Compound	System	Functional	Remark	Ga 2p XPS binding energy shift vs. the mean over Ga atoms in the defect-free film [eV]
amorphous InGaZnO4 (cooled at 270 K/ps)	Ga atom (neighbours O at 1.85, 1.85, 1.90 and 1.90 Å; nearest metal Zn at 2.87 Å; 2.46 Å from the defect) at interstitial H (charge +1; as a hydroxyl; nearest metals Zn at 2.3 Å, Zn at 2.4 Å, Ga at 2.5 Å, Ga at 2.8 Å and In at 3.2 Å)	HSE06 ΔSCF on r²SCAN geometries	not checked against measurements; a learned potential made the glass; without the cell's charged background, about 0.2 eV higher per unit of positive charge	0.63